Calculated properties

Q: What does LDA give for the point defect Ta_Sc in B2 ScAl in #221 (1 in 16)?
A: The D(E) averaged from about 0.4 eV below to about 0.4 eV above EF is 0.592 states/eV per atom.

Task: estimate the PBEsol result for the (11-20) face of TaNbC2 in #187 (7.4 Å film).
Answer: γ_surf 2.56 J m-2

Task: estimate the HSE06@PBE result for the (11-20) face of SnGeSe2 in #160 (8.2 Å film).
Answer: ionization potential (IP) 5.13 eV

Q: What does PBE give for Ti3Sn in #221?
A: The a is 4.167 Å, the D_calc is 6.021 g/cm^3, the mean nearest-neighbour (NN) spacing is 2.946 Å and the shortest interatomic distance d_min is 2.946 Å.
Experiment gives Ti3Sn (P63/mmc) a density of 6 g/cm³.